Within HSE06 + SOC, conduction-band electrons in SrAu2O4 in I41/a is found to have a S (300 K, doping 1e+18 cm⁻³) of -650 uV/K, a S (300 K, doping 1e+19 cm⁻³) of -452 uV/K, a S (300 K, doping 1e+20 cm⁻³) of -256 uV/K and a S (300 K, doping 1e+21 cm⁻³) of -86 uV/K.
Within HSE06 + SOC, holes in delafossite AgInO2 in R-3m is found to have a S (300 K, doping 1e+18 cm⁻³) of 735 uV/K, a S (300 K, doping 1e+19 cm⁻³) of 537 uV/K, a S (300 K, doping 1e+20 cm⁻³) of 338 uV/K and a S (300 K, doping 1e+21 cm⁻³) of 144 uV/K.
Conduction-band electrons in Zn4P6N12S in I-43m was studied in r2SCAN + SOC, where its S (300 K, doping 1e+18 cm⁻³) equals -467 uV/K, its S (300 K, doping 1e+19 cm⁻³) equals -273 uV/K, its S (300 K, doping 1e+20 cm⁻³) equals -106 uV/K and its S (300 K, doping 1e+21 cm⁻³) equals -53 uV/K.
Within HSE06 + SOC, conduction-band electrons in Na2S in Pnma is found to have a S (300 K, doping 1e+18 cm⁻³) of -328 uV/K, a S (300 K, doping 1e+19 cm⁻³) of -147 uV/K and a S (300 K, doping 1e+20 cm⁻³) of -40 uV/K.
Within r2SCAN + SOC, electrons in ZrGeF6 in P2/c (remark: The electrons are so heavy that they may hop rather than move in bands, which the calculation assumes) is found to have a S (300 K, doping 1e+18 cm⁻³) of -732 uV/K, a S (300 K, doping 1e+19 cm⁻³) of -533 uV/K, a S (300 K, doping 1e+20 cm⁻³) of -337 uV/K and a S (300 K, doping 1e+21 cm⁻³) of -150 uV/K.
Electrons in Zn2Ti3O8 in C2/m was studied in r2SCAN + SOC, where its S (300 K, doping 1e+18 cm⁻³) equals -570 uV/K, its S (300 K, doping 1e+19 cm⁻³) equals -372 uV/K, its S (300 K, doping 1e+20 cm⁻³) equals -188 uV/K and its S (300 K, doping 1e+21 cm⁻³) equals -68 uV/K.
Within r2SCAN + SOC, conduction-band electrons in CaPtF6 in R-3 (remark: The electrons are so heavy that they may hop rather than move in bands, which the calculation assumes) is found to have a S (300 K, doping 1e+18 cm⁻³) of -808 uV/K, a S (300 K, doping 1e+19 cm⁻³) of -609 uV/K, a S (300 K, doping 1e+20 cm⁻³) of -411 uV/K and a S (300 K, doping 1e+21 cm⁻³) of -218 uV/K.
Within HSE06 + SOC, conduction-band electrons in BaGe in Cmcm is found to have a S (300 K, doping 1e+18 cm⁻³) of -7 uV/K, a S (300 K, doping 1e+19 cm⁻³) of -7 uV/K, a S (300 K, doping 1e+20 cm⁻³) of -9 uV/K and a S (300 K, doping 1e+21 cm⁻³) of -16 uV/K.